Simulation summary

optB86b-vdW on r2SCAN geometries predicts that a Co atom occupying a Cu lattice site in Al2Cu [No. 140] (remark: not checked against measurements) has an E_sol(Co), μ_Co = E_bulk(Co), μ_Cu = E_bulk(Cu) of -0.73 eV.
harmonic transition-state theory on r2SCAN+rVV10//rev-vdW-DF2 gives the reaction CCN* → C2* + N* on Al/Sc-terminated Al3Sc(111) (remark: the same calculation in rev-vdW-DF2 missed its lab check on barriers; the surface itself rearranges) a log10 of the forward rate coefficient in s⁻¹ at 200 °C of 2.9, a log10 of the forward rate coefficient in s⁻¹ at 300 °C of 4.7, a log10 of the forward rate coefficient in s⁻¹ at 400 °C of 6.0 and a log10 of the site-normalized backward rate constant in s⁻¹ at unit coverages, 300 °C of 1.0.
r2SCAN+rVV10 gives a Si atom (in SiH; bonded to H, and to 3 Ru of the surface) of the adsorbed product of the step SiH3(NiPr2) → SiH3* + NiPr2* on bare Ru(0001) slab (at a coverage of 0.99/nm²) (remark: the product may have lower forms) a Si-H bond distance of 1.49 Å, a shortest Si(adsorbate)–Ru(surface) bond length of 2.31 Å, a longest adsorbate–surface Si–Ru bond of 2.40 Å and a perpendicular height above the outermost heavy atom of the adsorbate-free substrate of 1.8 Å.
HSE06 on r2SCAN geometries gives a Zn atom (bonded to 5 O; 3.42 Å from the defect) at interstitial H (charge -1; as H on metal; nearest metals Zn at 1.7 Å, Zn at 1.7 Å, Ga at 2.8 Å, Zn at 3.4 Å and Ga at 3.5 Å) in amorphous InGaZnO4 (remark: such values missed their lab check; a learned potential made the glass; usually not the lowest form at this charge; includes a lasting rearrangement of the glass) a ⁶⁷Zn NMR quadrupolar coupling parameter C_Q of -25.6 MHz.